La5OsSe4 in I4/m / DFT-HSE06 / DOS near EF (about ±0.2 eV) 0.574 states/eV per atom
cubic LiRuNiGa in F-43m / DFT-HSE06 / cell volume per atom 12 Å^3/atom
tetragonal TaAgCu in P4/nmm / DFT-PBEsol / DOS near EF (about ±0.2 eV) 0.430 states/eV per atom
trigonal TlHgSbBr6 in P312 / PET-OMAD-S (machine-learned potential) / formation energy -0.7 eV per atom
tetragonal RbCuMnTe2 in I-4m2, ε_[001] = -1.2%, uniaxial / DFT (LDA) / magnetization M 1.0 μB/atom
NaMoF6 in Fm-3m / r²SCAN+rVV10 / magnetization M 0.1 μB/atom
tetragonal Ta4NbW5 in P4/mmm / vdW-DF (remark: doubtful: it includes the strain energy of another functional's geometry) / formation energy -0.1 eV per atom
Mg2Al2Se5 in P-3m1, at 3 GPa / SCAN+rVV10 / electron effective mass m* 0.39 m0
pyrite-type GeN2 / DFT-r2SCAN / electron effective mass m* 0.51 m0
CdZn7O8 in P3m1, -2% biaxial strain in the (11-20) plane / DFT-r2SCAN / calculated direct gap Eg,dir 0.529 eV
cubic ZrV3Rh12 in Im-3m / PET-MAD-S 1.6 (machine-learned potential) / G_VRH 132.2 GPa / Young's modulus E in the Hill approximation 333.1 GPa / elastic constant C11 357.7 GPa / elastic constant C12 167.7 GPa / elastic constant C44 165.1 GPa / Voigt-Reuss-Hill Poisson ratio ν_VRH 0.260
tetragonal ZrFe2In in P4/mmm / DFT-r2SCAN (remark: doubtful: it relaxed to a cell whose proportions differ from the given one's by over 8%) / cell volume per atom 17 Å^3/atom
MgZnS2 in P-4m2, +1.5% biaxial strain in the (001) plane / DFT-HSE06 / lowest zone-centre optic mode frequency (negative when imaginary) 113.9 cm⁻¹
orthorhombic VCo5Ga6 in Immm / SevenNet-l3i5 (machine-learned potential) / cell volume per atom 12 Å^3/atom
monoclinic Lu3ScGe4 in Cm / r²SCAN+rVV10 / DOS near EF (about ±0.2 eV) 0.408 states/eV per atom
monoclinic Cu4SnGeTe6 in Cm, ε_[010] = -1%, uniaxial / DFT-r2SCAN / cell volume per atom 28 Å^3/atom
tetragonal PbSnZnSe3 in I4mm / DFT-PBEsol / DOS near EF (about ±0.2 eV) 0.141 states/eV per atom
GeS in P21/m / rev-vdW-DF2 (remark: doubtful: two programs disagree under rev-vdW-DF2) / Voigt-Reuss-Hill Poisson ratio ν_VRH 0.002
rhombohedral Mo6Al7 in R-3m / M06-SX / calculated bandgap energy 0.0 eV
orthorhombic ZnSiO3 in Amm2 / DFT-r2SCAN / electron effective mass m* 0.43 m0
orthorhombic Ir3Ni2GeSi4 in Amm2 / BLYP (remark: doubtful: it includes the strain energy of another functional's geometry) / formation energy -0.1 eV per atom
MgAg2SiSe4 in I-42m / DFT-PBEsol / elastic constant C33 70.29 GPa / elastic constant C44 19.72 GPa / Voigt-Reuss-Hill Poisson ratio ν_VRH 0.381 / polycrystalline longitudinal sound velocity 3.942 km/s / shear sound speed (polycrystalline) 1.726 km/s / Debye temperature (elastic) 199.5 K
trigonal Pd2AsTe3 in P-3m1 / DFT-PBEsol / lowest zone-centre optic mode frequency (negative when imaginary) 69.65 cm⁻¹
monoclinic SrLaAgSe3 in C2/m, +1.5% (010) biaxial strain / DFT-PBEsol / E_strain 2.938 meV per atom / average in-plane stress (tensile positive) 1.169 GPa